Computed values

1. Pt3TeS5 [Cm], sheet, 1 layer: r2SCAN+D3(BJ) cleavage energy E_cl 0.43 J/m2
2. HfTiN2 [P6_3/mmc, No. 194]: PET-OMAD-S (machine-learned potential) arithmetic mean of the Voigt and Reuss shear moduli 154.6 GPa, polycrystalline Young's modulus (Hill) 383.5 GPa, second-order elastic constant C11 446.7 GPa, second-order elastic constant C12 145.6 GPa, second-order elastic constant C13 140.0 GPa, second-order elastic constant C33 468.3 GPa